DFT results

We ran HSE06 on La on Hf's site next to Zr on Hf's site in monoclinic HfO2 [P21/c] (charge 0, spin 1/2, about C1 symmetry, nucleus: Hf with 7 O at 2.03 to 2.22 Å, 3.12 Å from the atom with the most spin) (remark: the isotropic part lacks core polarization) and found that its isotropic component of the ¹⁷⁷Hf hyperfine tensor is -7.28 MHz and its axial part (A∥ − A_iso)/2 of the ¹⁷⁷Hf hyperfine tensor is -0.32 MHz.